First-principles data

crystal, space group, case, method, remark, result
zircon-type hafnium silicate, -, "germanium replacing hafnium, charge -2, atom: Si with 4 O at 1.60 to 1.64 Å, 3.0 Å from the defect", r2SCAN ΔSCF, such values missed their lab check; the frozen core may make Si's shifts 10 to 20% too large, Si 2p core-level binding energy shift from the defect-free crystal -0.92 eV; initial-state Si 2p binding-energy shift with respect to the pristine crystal -0.89 eV; final-state contribution to the Si 2p core-level shift relative to the perfect crystal -0.03 eV
gaseous SeO(OH)2, -, name: dihydroxooxoselenium, ωB97M-V without VV10//ωB97X-D3(BJ), -, μ_tot 0.75 D
TiAl, P4/mmm, "B trapped at a vacancy of Ti, B next to 4 Ti and 8 Al", PBEsol on rescaled r2SCAN geometries, "not checked against measurements; run without spin, though r2SCAN would give the crystal moments", ZPE-uncorrected E_bind(B_i–vacancy) with attraction taken as positive 0.35 eV
non-crystalline SiO2 with 4.1 surface OH groups per square nanometer, -, "reaction O-H* + MoCl5 → O-MoCl4* + HCl at a full inhibitor layer of (dimethylamino)trimethylsilane (bound by SiMe3(NMe2) + H* → SiC3H9* + C2H7N; 2.8 per nm²), 1.45 nm² surface unit cell", optB88-vdW//r2SCAN+rVV10, not checked against measurements; one patch of a glass that a learned potential made; the slab has a lower form, E(adsorbed products) − E(separated reactants) 1.23 eV
interstitial Mg atom in porous organosilicate glass (SiCOH) with two methyls per three Si atoms, -, "q = +2, midgap Fermi level, mean over the most stable site in each supercell", HSE06 on r2SCAN geometries, not checked against measurements; the glass is a bond-switching model, incorporation energy relative to an isolated Mg atom -1.29 eV
monoclinic HfO2, P21/c, "F on O's site next to F on O's site, charge -1, spin 1/2, on the O site with 3 Hf at a mean 2.08 Å and the O site with 3 Hf at a mean 2.08 Å, about C1 symmetry, nucleus: O with 4 Hf at 2.13 to 2.19 Å, 2.18 Å from the atom with the most spin", DD-PBE0 on HSE06 geometries, -, isotropic hyperfine interaction with the oxygen-17 nucleus -6.00 MHz; ¹⁷O anisotropic HFCC A_aniso (A∥ = A_iso + 2A_aniso) -6.10 MHz; local spin population from Voronoi analysis 0.087 electrons
fcc rhodium, -, iridium at a substitutional site, RPBE, the same calculation in PBEsol missed its lab check, Ω_rel 0.3 Å³; strain derivative of the formation energy under tensile biaxial strain in the (111) plane -6 meV/%; strain derivative of the defect formation energy under uniaxial tension along [100] -2 meV/%
the reaction MoOI* → MoI* + O* on Si-terminated Mo3Si(110), -, -, harmonic transition-state theory on optB88-vdW//rev-vdW-DF2, the same calculation in rev-vdW-DF2 missed its lab check on barriers, "log10 k_f(200 °C) in s⁻¹ 2.9; log10 k_f(300 °C) in s⁻¹ 4.7; log10 k_f(400 °C) in s⁻¹ 6.0; log10 of the reverse rate constant in s⁻¹ at 300 °C, per site at unit coverages 8.4"